Computed values

r2SCAN meta-GGA predicts that brittle cleavage parallel to the (100) crystallographic plane of HfO2 (Pca21) (polar orthorhombic structure, axes b < c < a, cut between atomic planes 0.17 Å apart, with O outermost on both sides) (remark: on a k-mesh that may miss the band edges) has a computed band gap (at a rigid opening of 0.15 Å) of 4.86 eV, a computed band gap (at a rigid opening of 0.3 Å) of 4.50 eV, a computed band gap (at a rigid opening of 0.45 Å) of 4.22 eV, a computed band gap (at a rigid opening of 0.49 Å) of 4.17 eV, a computed band gap (at a rigid opening of 0.6 Å) of 4.04 eV and a computed band gap (at a rigid opening of 0.8 Å) of 3.93 eV.

HSE06 on r2SCAN geometries predicts that ZnS (F-43m) (in tension along [100], other stresses relaxed) (remark: past the first instability in r2SCAN; on a coarse k-mesh that may miss the band edges) has a band gap (at r2SCAN's highest stress) of 0.00 eV.

r2SCAN meta-GGA gives BaTiO3 (P4mm) (tetragonal perovskite, uniaxial tension along [111], other stresses relaxed) (remark: in r2SCAN the structure is unstable, or nearly so, even before it's strained; on a k-mesh that may miss the band edges) a computed band gap (at 0% tensile strain) of 2.22 eV, a computed band gap (at 1% tensile strain) of 2.92 eV, a computed band gap (at 1.38% tensile strain) of 2.95 eV, a computed band gap (at 1.75% tensile strain) of 2.98 eV, a computed band gap (at 2.5% tensile strain) of 3.03 eV and a computed band gap (at 5% tensile strain) of 3.22 eV.

r2SCAN meta-GGA gives BN (P63mc) (wurtzite phase, under uniaxial tensile stress in the [10-10] direction) (remark: on a k-mesh that may miss the band edges) a computed band gap (at 10% tensile strain) of 5.51 eV, a computed band gap (at 11.2% tensile strain) of 5.42 eV, a computed band gap (at 11.9% tensile strain) of 5.36 eV and a computed band gap (at 12.5% tensile strain) of 5.27 eV.